Calculated properties

compound	space group	case	functional	theoretical smallest direct gap [eV]
W2S3Se	-	sheet, +1% biaxial strain in its plane	DFT (LDA)	1.665
NaYSe2	R-3m	lattice parameters set to NaYS2 values	PBE0@PBE	4.312